Calculated properties

Crystal & Space group & Case & Theory & Remark & Result \\
\hline
MgY$_{2}$HfO$_{6}$ & P2$_{1}$/c, #14 & P-for-O substitution (P$_\text{O}$) (site 3 of 3), substitution level 1/24 & r²SCAN0 & - & calculated gap between filled and empty levels 2.849 eV; net spin moment of the cell 1 μB; largest spin moment on one atom 0.476 μB \\
La$_{2}$ZnCrO$_{6}$ & R$\bar{3}$, #148 & - & HSE06 & - & calculated gap between filled and empty levels 2.507 eV; largest spin moment on one atom 1.968 μB \\
Sr$_{3}$Ga$_{3}$Ge$_{2}$NbO$_{14}$ & P321, #150 & Co-for-Ga substitution (Co$_\text{Ga}$), substitution level 1/6 & PBEsol & doubtful: two programs disagree under PBEsol & calculated gap between filled and empty levels 0.267 eV \\
CaCuBi & P31m, #157 & - & SOGGA11 & - & calculated gap between filled and empty levels 0.000 eV \\
H$_{4}$CoO$_{2}$Br$_{2}$ & C2/m, #12 & neutral Co-on-Br antisite defect (Co$_\text{Br}$), supercell of 27 atoms & r2SCAN & - & calculated gap between filled and empty levels 0.735 eV \\
Pb3CdSe3Te & R3m & neutral Pb-on-Te antisite, 32-atom cell & HSE06 & - & calculated gap between filled and empty levels 0.145 eV; net spin moment of the cell 2 μB; largest spin moment on one atom 0.409 μB \\
InAl$_{3}$P$_{3}$As & R3m, #160 & neutral In-on-P antisite defect (In$_\text{P}$) (next to 1 Al and 3 In), supercell of 32 atoms & HSE06 & - & calculated gap between filled and empty levels 0.000 eV \\
Cd$_{4}$Hg$_{2}$Se$_{5}$Te & P3m1, #156 & - & MS1 & - & calculated gap between filled and empty levels 0.000 eV \\
PtPdTe$_{2}$Se$_{2}$ & Pc, #7 & P-for-Te substitution (P$_\text{Te}$) (next to 1 Pd, 2 Pt and 1 Se), substitution level 1/8 & HSE06 & - & calculated gap between filled and empty levels 0.000 eV \\
Al$_{5}$PAs$_{2}$Sb$_{2}$ & R3m, #160 & neutral Cu at an interstitial site (Cu$_\text{i}$), supercell of 40 atoms & HSE06 & - & calculated gap between filled and empty levels 0.000 eV \\
NaAuS$_{2}$O$_{8}$ & P2$_{1}$/c, #14 & neutral vacancy on the O sublattice (V$_\text{O}$) (site 2 of 4), supercell of 48 atoms & HSEsol & - & calculated gap between filled and empty levels 3.071 eV \\
GeS2 & I-42d & Ir substituting for Ge, 10% Ir & HSE06 & - & calculated gap between filled and empty levels 0.672 eV; net spin moment of the cell 1 μB; largest spin moment on one atom 0.473 μB \\
Ca2SnO4 & Pbam & Au substituting for Sn, 1 in 4 & r²SCANh & - & calculated gap between filled and empty levels 1.434 eV; net spin moment of the cell 1 μB; largest spin moment on one atom 0.346 μB \\
Hg$_{2}$Zn$_{2}$Se$_{3}$Te & P$\bar{4}$m2, #115 & neutral Zn-on-Se antisite defect (Zn$_\text{Se}$) (next to 4 Zn), supercell of 32 atoms & HSE06 & - & calculated gap between filled and empty levels 0.000 eV \\
YInGeS$_{4}$ & P2$_{1}$, #4 & Br-for-S substitution (Br$_\text{S}$) (site 1 of 4), substitution level 1/16 & BLYP & - & calculated gap between filled and empty levels 0.111 eV \\
La$_{6}$P$_{3}$As$_{2}$Bi & P$\bar{1}$, #2 & neutral interstitial As (As$_\text{i}$), supercell of 36 atoms & WC & - & calculated gap between filled and empty levels 0.000 eV \\
In$_{2}$Ga$_{3}$Al$_{3}$As$_{8}$ & R3m, #160 & C-for-As substitution (C$_\text{As}$) (site 5 of 8), doped with 12.5% carbon & HSE06 & - & calculated gap between filled and empty levels 0.000 eV \\
CuInCl$_{4}$ & I$\bar{4}$, #82 & Al-for-In substitution (Al$_\text{In}$), doped with 20% aluminum & HSE06 & - & calculated gap between filled and empty levels 3.068 eV \\
Ge$_{3}$N$_{4}$ & I4$_{1}$/amd, #141 & Bi-for-Ge substitution (Bi$_\text{Ge}$) (4-fold site), substitution level 1/12 & LDA & - & calculated gap between filled and empty levels 0.000 eV \\
TiSn$_{2}$Pt$_{2}$Se$_{10}$ & P3m1, #156 & Sb-for-Pt substitution (Sb$_\text{Pt}$) (site 1 of 2), substitution level 1/6 & r²SCAN+rVV10 & - & calculated gap between filled and empty levels 0.000 eV \\
In$_{2}$GaAl$_{3}$N$_{6}$ & Pm, #6 & neutral vacancy on the In sublattice (V$_\text{In}$) (site 2 of 2), supercell of 24 atoms & HSE06 & - & calculated gap between filled and empty levels 0.757 eV; net spin moment of the cell 3 μB; largest spin moment on one atom 0.577 μB \\
Hg$_{5}$SeTe$_{4}$ & Cm, #8 & - & AM05 & - & calculated gap between filled and empty levels 0.000 eV \\
RhSi$_{3}$As$_{2}$ & P1, #1 & Pt-for-Rh substitution (Pt$_\text{Rh}$) (site 2 of 2), substitution level 1/6 & HSE06 & - & calculated gap between filled and empty levels 0.000 eV \\
MgGa$_{2}$SnN$_{4}$ & I$\bar{4}$2m, #121 & In-for-Sn substitution (In$_\text{Sn}$), substitution level 1/4 & DD-PBE0 & - & calculated gap between filled and empty levels 0.000 eV; largest spin moment on one atom 0.169 μB \\